compound, symmetry, case, method, remark, absolute Seebeck coefficient S(T = 300 K) at doping level N = 1e+18 cm⁻³ [uV/K], absolute Seebeck coefficient S(T = 300 K) at doping level N = 1e+19 cm⁻³ [uV/K], absolute Seebeck coefficient S(T = 300 K) at doping level N = 1e+20 cm⁻³ [uV/K], absolute Seebeck coefficient S(T = 300 K) at doping level N = 1e+21 cm⁻³ [uV/K]
GeMgSr, Pnma, holes, r2SCAN with spin–orbit coupling, "The undoped crystal's own electrons and holes change the coefficient by 10 μV/K or more up to 10¹⁹ per cm³ at 600 K and up to 10²⁰ at 900 K, and the second set's often at heavier doping and lower temperature too. Those values, of which some even have their sign reversed, hang on the gap, and on giving electrons and holes the same relaxation time. r2SCAN usually makes a gap too narrow. HSE06 gives these bands a gap of 0.35 eV", 422, 243, 100, 37